formula & case & theory & remark & parent-crystal ΔE vs. bulk monoclinic (P21/c) [meV per cation] & vacuum level on the side the polarization points toward minus that on the opposite side [eV] \\
\hline
slab model of the orthorhombic Pca21 HfO$_2$ (001) surface (free-standing, 6 cation layers) & polar direction [001], 1×2 periodicity, adsorbed F⁻ (positive face) and F substituting for lattice O (negative face), each at 1 per 52 Å² cell & r2SCAN on r2SCAN+rVV10 geometries & not checked against measurements & 61.7 & -0.25 \\